First-principles data

Calculations on Sn₂Co₃S₂ (R-3m, No. 166) with PBEsol yield a magnetic moment of 0.13 μB per atom. In the lab, it shows a saturation moment per atom of 0.124 μB (shandite, single crystal).
With r2SCAN, we obtain for Sn₃MnCs₂O₉ (P6₃/mmc, No. 194) a magnetic moment of 0.00 μB per atom.
Calculations on In₂Co₃Te₂ (R-3m, No. 166) with PBE yield a magnetic moment of 0.31 μB per atom.
Calculations on Fe2SeTe (P4mm) (-3.6% biaxial strain in the (001) plane) with LDA yield a magnetic moment of 0.90 μB per atom.
Calculations on Cr₃AgNaO₇ (Fmmm, No. 69) with PBE+U yield a magnetic moment of 0.50 μB per atom.
Calculations on Ni₈CoFe₂Pd (P4/mmm, No. 123) with PBE yield a magnetic moment of 1.07 μB per atom.
Calculations on FeMnSr₂O₆ (P4/mmm, No. 123) with r2SCAN+rVV10 yield a magnetic moment of 0.70 μB per atom.
Calculations on FeRuNb₂ (P4/mmm, No. 123) with LDA yield a magnetic moment of 0.33 μB per atom.
Calculations on VCl₃ (R-3, No. 148) with HSE06 (remark: not the ground state) yield a magnetic moment of 0.00 μB per atom.
Calculations on CdHgFe₂ (Fm-3m, No. 225) with AM05 (remark: not the ground state) yield a magnetic moment of 0.00 μB per atom.
Calculations on Mn₃Mg₂LiO₈ (R3m, No. 160) (at 15 GPa) with LDA yield a magnetic moment of 0.57 μB per atom.
With PBE+U, we obtain for VTl₂I₆O₁₈ (P-1, No. 2) a magnetic moment of 0.04 μB per atom.
Calculations on Fe2PtNi (Cmmm) (-1.5% biaxial strain in the (010) plane) with PBEsol yield a magnetic moment of 1.57 μB per atom.
With PBE, we obtain for PtCrTe₄ (P2/m, No. 10) (at 2 GPa) a magnetic moment of 0.46 μB per atom.
Calculations on Ni₂CoFeB₂ (Fmm2, No. 42) with rVV10 yield a magnetic moment of 0.49 μB per atom.
Calculations on Na2MnCl4 (Pbam) (-3% uniaxial strain along [001]) with PBE yield a magnetic moment of 0.71 μB per atom.